{"compound": "amorphous ternary oxide containing gallium and zinc in a mole ratio of 1 to 2", "system": "O atom (bonded to 1 Ga and 2 Zn; 3.15 Å from the defect) at an O vacancy with one H 2.1 Å away (charge +1; as H on metal; the missing O was bonded to 3 Ga; the metals nearest to the vacant site are Ga at 1.9 Å, Ga at 2.2 Å, Ga at 2.4 Å, Zn at 2.6 Å and Zn at 2.7 Å)", "method": "HSE06 on r2SCAN geometries", "remark": "such values missed their lab check; a learned potential made the glass; the sign means little, as η is near 1", "¹⁷O C_Q [MHz]": 5.40}
{"compound": "amorphous phase of In-Ga-Zn-O with 10:1:1 cation stoichiometry", "system": "O atom (bonded to 3 Ga and 1 Zn; to 2 Ga and 1 Zn without the defect; 2.70 Å from the defect) at interstitial H (charge -1; as a hydroxyl; nearest metals Zn at 2.5 Å, In at 2.6 Å, In at 2.8 Å, In at 2.9 Å and In at 3.3 Å)", "method": "r²SCAN", "remark": "such values missed their lab check; a learned potential made the glass; it may ionize in a larger cell; metals trap two of the electrons, and in HSE06 such forms are almost never as stable as charge +1", "¹⁷O C_Q [MHz]": -3.70, "quadrupolar asymmetry parameter ηQ": 0.54}
{"compound": "amorphous phase of In-Ga-Zn-O with 1:3:6 cation stoichiometry", "system": "O atom (bonded to 1 Ga and 2 Zn at 1.83 to 1.99 Å), pristine structure from quench run 8", "method": "HSE06 on r2SCAN geometries", "remark": "such values missed their lab check; a learned potential made the glass", "¹⁷O C_Q [MHz]": 4.23}
{"compound": "amorphous ternary oxide containing indium and gallium in a mole ratio of 1 to 5", "system": "O atom (bonded to 1 In and 2 Ga at 1.83 to 2.07 Å), pristine structure from quench run 3", "method": "HSE06 on r2SCAN geometries", "remark": "such values missed their lab check; a learned potential made the glass", "¹⁷O C_Q [MHz]": 6.16}
{"compound": "amorphous ternary oxide containing gallium and zinc in a mole ratio of 1 to 1", "system": "O atom (bonded to 2 Ga and 2 Zn at 1.85 to 2.40 Å), pristine structure from quench run 5", "method": "r²SCAN", "remark": "such values missed their lab check; a learned potential made the glass; the sign means little, as η is near 1", "¹⁷O C_Q [MHz]": 3.94, "quadrupolar asymmetry parameter ηQ": 0.98}
{"compound": "amorphous In-Ga-Zn oxide (In:Ga:Zn = 1:3:2)", "system": "O atom (bonded to 2 Ga and 1 Zn; 2.06 Å from the defect) at an O vacancy holding two H (charge +2; as one H on metal and a hydroxyl; the missing O was bonded to 1 Ga and 3 Zn; nearest metals Zn at 1.8 Å, Zn at 1.9 Å, Ga at 2.2 Å, Zn at 2.9 Å and Ga at 3.3 Å)", "method": "r²SCAN", "remark": "such values missed their lab check; a learned potential made the glass", "¹⁷O C_Q [MHz]": 4.71, "quadrupolar asymmetry parameter ηQ": 0.44}
{"compound": "amorphous ternary oxide containing indium and gallium in a mole ratio of 2 to 1", "system": "O atom (bonded to 3 In and 1 Ga; 2.83 Å from the defect) at an O vacancy (charge 0; the missing O was bonded to 2 In and 1 Ga; nearest metals Ga at 1.7 Å, In at 1.9 Å, In at 2.4 Å, In at 3.0 Å and Ga at 3.1 Å)", "method": "r²SCAN", "remark": "such values missed their lab check; a learned potential made the glass", "¹⁷O C_Q [MHz]": 3.48, "quadrupolar asymmetry parameter ηQ": 0.85}
{"compound": "amorphous ternary oxide containing gallium and zinc in a mole ratio of 1 to 5", "system": "O atom (bonded to 4 Zn; 3.98 Å from the defect) at an O vacancy holding two H (charge +2; as one H on metal and a hydroxyl; the missing O was bonded to 1 Ga and 3 Zn; nearest metals Ga at 1.8 Å, Zn at 1.9 Å, Zn at 2.5 Å, Ga at 3.2 Å and Zn at 3.2 Å)", "method": "HSE06 on r2SCAN geometries", "remark": "such values missed their lab check; a learned potential made the glass; the sign means little, as η is near 1", "¹⁷O C_Q [MHz]": -0.64}
{"compound": "InGaZnO₄ (amorphous, low density, 5.24 g/cm³)", "system": "O atom (neighbours Ga at 1.84 Å (which has 4 O), Zn at 1.99 Å (4 O), In at 2.11 Å (5 O), In at 2.61 Å (4 O); 3.28 Å from the defect) at an O vacancy with one H 2.6 Å away (charge -1; as H on metal; the missing O was bonded to 2 In and 2 Zn; the metals nearest to the vacant site are In at 1.6 Å, In at 2.0 Å, Zn at 2.2 Å, Zn at 2.3 Å and Ga at 3.4 Å)", "method": "r²SCAN", "remark": "such values missed their lab check; a learned potential made the glass; metals trap two of the electrons, and in HSE06 such forms are almost never as stable as charge +1", "¹⁷O C_Q [MHz]": -3.20, "quadrupolar asymmetry parameter ηQ": 0.63}
{"compound": "amorphous phase of In-Ga-Zn-O with 4:1:1 cation stoichiometry", "system": "O atom (bonded to 4 In; 2.68 Å from the defect) at interstitial H (charge -1; as H on metal; nearest metals In at 1.9 Å, In at 2.0 Å, In at 2.7 Å, In at 2.9 Å and In at 3.5 Å)", "method": "HSE06 on r2SCAN geometries", "remark": "such values missed their lab check; a learned potential made the glass; usually not the lowest form at this charge", "¹⁷O C_Q [MHz]": -2.92}
{"compound": "amorphous ternary oxide containing indium and zinc in a mole ratio of 2 to 1", "system": "O atom (bonded to 3 In and 1 Zn; 3.17 Å from the defect) at an O vacancy holding one H (charge +1; as H on metal; the missing O was bonded to 3 In; nearest metals In at 2.0 Å, In at 2.3 Å, In at 2.4 Å, In at 3.1 Å and In at 3.2 Å)", "method": "HSE06 on r2SCAN geometries", "remark": "such values missed their lab check; a learned potential made the glass; the structure isn't a minimum in HSE06", "¹⁷O C_Q [MHz]": -2.27}
{"compound": "amorphous phase of In-Ga-Zn-O with 2:3:1 cation stoichiometry", "system": "O atom (bonded to 1 In, 1 Ga and 1 Zn at 1.86 to 2.13 Å), pristine structure from quench run 6", "method": "r²SCAN", "remark": "such values missed their lab check; a learned potential made the glass", "¹⁷O C_Q [MHz]": -1.94, "quadrupolar asymmetry parameter ηQ": 0.51}
{"compound": "amorphous Ga2O3", "system": "O atom (bonded to 3 Ga; 3.29 Å from the defect) at an O vacancy (charge +2; the missing O was bonded to 3 Ga; nearest metals Ga at 1.7 Å, Ga at 2.1 Å, Ga at 2.8 Å, Ga at 3.1 Å and Ga at 3.6 Å)", "method": "LAK on r2SCAN geometries", "remark": "such values missed their lab check; a learned potential made the glass; includes a lasting rearrangement of the glass", "¹⁷O C_Q [MHz]": 6.03}
{"compound": "amorphous Ga-Zn oxide (Ga:Zn = 5:1)", "system": "O atom (bonded to 2 Ga and 1 Zn at 1.82 to 1.94 Å), defect-free, quenched sample 3", "method": "HSE06 on r2SCAN geometries", "remark": "such values missed their lab check; a learned potential made the glass", "¹⁷O C_Q [MHz]": 5.59}
{"compound": "amorphous phase of In-Ga-Zn-O with 2:1:2 cation stoichiometry", "system": "O atom (bonded to 2 In and 1 Zn; 2.97 Å from the defect) at interstitial H (charge +1; as a hydroxyl; nearest metals Zn at 2.5 Å, In at 2.6 Å, In at 2.7 Å, Zn at 2.9 Å and In at 3.1 Å)", "method": "LAK on r2SCAN geometries", "remark": "such values missed their lab check; a learned potential made the glass", "¹⁷O C_Q [MHz]": -5.52}
{"compound": "amorphous ternary oxide containing indium and zinc in a mole ratio of 1 to 2", "system": "O atom (bonded to 2 In and 3 Zn; 3.95 Å from the defect) at interstitial H (charge +1; as a hydroxyl; nearest metals Zn at 2.4 Å, Zn at 2.5 Å, Zn at 2.5 Å, In at 2.6 Å and Zn at 2.6 Å)", "method": "HSE06 on r2SCAN geometries", "remark": "such values missed their lab check; a learned potential made the glass", "¹⁷O C_Q [MHz]": -1.89}
{"compound": "amorphous ternary oxide containing indium and gallium in a mole ratio of 3 to 1", "system": "O atom (bonded to 2 In and 2 Ga; 3.99 Å from the defect) at interstitial H (charge +1; as a hydroxyl; nearest metals Ga at 2.2 Å, In at 2.6 Å, In at 3.0 Å, Ga at 3.1 Å and In at 3.2 Å)", "method": "LAK on r2SCAN geometries", "remark": "such values missed their lab check; a learned potential made the glass", "¹⁷O C_Q [MHz]": 2.66}
{"compound": "amorphous In-Ga-Zn oxide (In:Ga:Zn = 3:2:1)", "system": "O atom (bonded to 2 In and 1 Ga; 1.95 Å from the defect) at interstitial H (charge -1; as a hydroxyl; nearest metals Ga at 2.4 Å, In at 2.8 Å, In at 3.0 Å, In at 3.2 Å and Ga at 3.2 Å)", "method": "HSE06 on r2SCAN geometries", "remark": "such values missed their lab check; a learned potential made the glass; it may ionize in a larger cell; metals trap two of the electrons, and in HSE06 such forms are almost never as stable as charge +1; includes a lasting rearrangement of the glass", "¹⁷O C_Q [MHz]": 3.99}
{"compound": "amorphous ternary oxide containing indium and gallium in a mole ratio of 1 to 1", "system": "O atom (bonded to 3 Ga; 3.33 Å from the defect) at interstitial H (charge -1; as a hydroxyl; nearest metals Ga at 2.3 Å, Ga at 2.5 Å, In at 2.5 Å, In at 3.2 Å and In at 3.2 Å)", "method": "HSE06 on r2SCAN geometries", "remark": "such values missed their lab check; a learned potential made the glass; metals trap two of the electrons, and in HSE06 such forms are almost never as stable as charge +1; includes a lasting rearrangement of the glass", "¹⁷O C_Q [MHz]": 6.94}
{"compound": "amorphous ternary oxide containing gallium and zinc in a mole ratio of 2 to 1", "system": "O atom (bonded to 3 Ga; 3.46 Å from the defect) at interstitial H (charge -1; as a hydroxyl; nearest metals Ga at 2.4 Å, Zn at 2.5 Å, Zn at 2.7 Å, Ga at 3.2 Å and Ga at 3.2 Å)", "method": "LAK on r2SCAN geometries", "remark": "such values missed their lab check; a learned potential made the glass; metals trap two of the electrons", "¹⁷O C_Q [MHz]": 4.91}
{"compound": "amorphous In-Ga-Zn oxide (In:Ga:Zn = 1:4:1)", "system": "O atom (bonded to 3 Ga; 2.86 Å from the defect) at an O vacancy holding one H (charge +1; as H on metal; the missing O was bonded to 2 Ga and 1 Zn; nearest metals Zn at 1.6 Å, Ga at 1.7 Å, Ga at 3.1 Å, Ga at 3.1 Å and Ga at 3.3 Å)", "method": "HSE06 on r2SCAN geometries", "remark": "such values missed their lab check; a learned potential made the glass", "¹⁷O C_Q [MHz]": 4.83}
{"compound": "amorphous ternary oxide containing indium and zinc in a mole ratio of 1 to 1", "system": "O atom (of a hydroxyl; neighbours In at 2.08 Å (which has 5 O), In at 2.29 Å (6 O), In at 2.44 Å (6 O); H at 0.971 Å; 0.97 Å from the defect) at interstitial H (charge -1; as a hydroxyl; nearest metals In at 2.6 Å, In at 2.7 Å, In at 3.2 Å, In at 3.2 Å and In at 3.4 Å)", "method": "LAK on r2SCAN geometries", "remark": "such values missed their lab check; a learned potential made the glass; it may ionize in a larger cell; metals trap two of the electrons, and in HSE06 such forms are almost never as stable as charge +1", "¹⁷O C_Q [MHz]": -5.97, "quadrupolar asymmetry parameter ηQ": 0.33}
{"compound": "amorphous In-Zn oxide (In:Zn = 1:5)", "system": "O atom (of a hydroxyl; neighbours Zn at 1.99 Å (which has 5 O), Zn at 2.03 Å (4 O), In at 2.57 Å (4 O); H at 0.994 Å; 0.99 Å from the defect) at interstitial H (charge -1; as a hydroxyl; nearest metals Zn at 2.4 Å, Zn at 2.4 Å, Zn at 2.7 Å, Zn at 2.7 Å and Zn at 3.0 Å)", "method": "r²SCAN", "remark": "such values missed their lab check; a learned potential made the glass; it may ionize in a larger cell; metals trap two of the electrons, and in HSE06 such forms are almost never as stable as charge +1; includes a lasting rearrangement of the glass; the sign means little, as η is near 1", "¹⁷O C_Q [MHz]": -3.88, "quadrupolar asymmetry parameter ηQ": 0.95}
{"compound": "amorphous ternary oxide containing indium and zinc in a mole ratio of 5 to 1", "system": "O atom (bonded to 4 In at 2.20 to 2.25 Å), pristine structure from quench run 3", "method": "r²SCAN", "remark": "such values missed their lab check; a learned potential made the glass", "¹⁷O C_Q [MHz]": -2.46, "quadrupolar asymmetry parameter ηQ": 0.77}
{"compound": "amorphous phase of In-Ga-Zn-O with 3:1:2 cation stoichiometry", "system": "O atom (bonded to 2 In and 1 Zn; 3.06 Å from the defect) at an O vacancy (charge +2; the missing O was bonded to 2 In and 1 Zn; nearest metals Zn at 2.2 Å, In at 2.6 Å, In at 2.6 Å, Zn at 2.9 Å and In at 3.1 Å)", "method": "r²SCAN", "remark": "such values missed their lab check; a learned potential made the glass", "¹⁷O C_Q [MHz]": 5.42, "quadrupolar asymmetry parameter ηQ": 0.66}
{"compound": "am-In₂O₃", "system": "O atom (bonded to 4 In at 2.08 to 2.51 Å), pristine structure from quench run 6", "method": "r²SCAN", "remark": "such values missed their lab check; a learned potential made the glass", "¹⁷O C_Q [MHz]": 2.87, "quadrupolar asymmetry parameter ηQ": 0.14}
{"compound": "amorphous In-Ga-Zn oxide (In:Ga:Zn = 1:1:4)", "system": "O atom (bonded to 1 In, 1 Ga and 2 Zn; to 1 In, 1 Ga and 1 Zn without the defect; 3.20 Å from the defect) at an O vacancy holding one H (charge -1; as H on metal; the missing O was bonded to 1 In, 1 Ga and 2 Zn; nearest metals Ga at 1.9 Å, Zn at 2.1 Å, In at 2.4 Å, Zn at 2.6 Å and In at 3.3 Å)", "method": "r²SCAN", "remark": "such values missed their lab check; a learned potential made the glass; it may ionize in a larger cell; metals trap two of the electrons, and in HSE06 such forms are almost never as stable as charge +1; the sign means little, as η is near 1", "¹⁷O C_Q [MHz]": -3.25, "quadrupolar asymmetry parameter ηQ": 0.96}
{"compound": "amorphous phase of In-Ga-Zn-O with 2:1:3 cation stoichiometry", "system": "O atom (bonded to 4 In; 2.80 Å from the defect) at interstitial H (charge +1; as a hydroxyl; nearest metals Zn at 2.4 Å, In at 2.7 Å, In at 2.7 Å, Zn at 2.9 Å and Zn at 3.0 Å)", "method": "LAK on r2SCAN geometries", "remark": "such values missed their lab check; a learned potential made the glass; the sign means little, as η is near 1", "¹⁷O C_Q [MHz]": -3.19}
{"compound": "amorphous phase of In-Ga-Zn-O with 5:1:3 cation stoichiometry", "system": "O atom (bonded to 3 In and 1 Zn at 2.01 to 2.24 Å), pristine structure from quench run 6", "method": "r²SCAN", "remark": "such values missed their lab check; a learned potential made the glass", "¹⁷O C_Q [MHz]": -2.33, "quadrupolar asymmetry parameter ηQ": 0.27}
{"compound": "amorphous ternary oxide containing indium and gallium in a mole ratio of 1 to 2", "system": "O atom (bonded to 2 In and 1 Ga at 1.83 to 2.20 Å), pristine structure from quench run 7", "method": "r²SCAN", "remark": "such values missed their lab check; a learned potential made the glass; the sign means little, as η is near 1", "¹⁷O C_Q [MHz]": 3.59, "quadrupolar asymmetry parameter ηQ": 0.91}
{"compound": "amorphous phase of In-Ga-Zn-O with 1:2:1 cation stoichiometry", "system": "O atom (bonded to 2 Ga and 1 Zn; to 2 Ga and 2 Zn without the defect; 2.67 Å from the defect) at an O vacancy holding two H (charge 0; as two H on metals; the missing O was bonded to 2 Ga and 1 Zn; nearest metals Ga at 1.7 Å, Zn at 2.6 Å, Ga at 2.6 Å, Ga at 3.1 Å and Ga at 3.1 Å)", "method": "LAK on r2SCAN geometries", "remark": "such values missed their lab check; a learned potential made the glass; includes a lasting rearrangement of the glass", "¹⁷O C_Q [MHz]": -3.96}